L11 PtCu (R-3m)
functional: BLYP
density of states within about 0.2 eV of the Fermi energy: 0.454 states/eV per atom
average band velocity magnitude at EF: 7.081 10⁵ m/s